First-principles data

Compound; System; Method; Remark; log10 of the uptake rate on TiN(100) over that on SiO₂ at 150 °C
clean TiN(100) versus amorphous SiO₂ with a surface OH density of 4.1 per nm²; "initial uptake of tricarbonyl(trimethylenemethane)ruthenium after the inhibitor 1,2,4-triazole (100 Pa; a full layer wherever it stays), at 10 Pa precursor"; transition-state theory on rev-vdW-DF2//r2SCAN+rVV10 (no better than guessing on published processes); "this method missed its lab check on sticking probabilities; first steps on ideal surfaces, not a film's selectivity; one patch of a glass that a learned potential made; the reference surface relaxed to a lower form; the slab has a lower form; this approach missed its lab check on selectivity; uptake on TiN(100) may be too low"; -6.2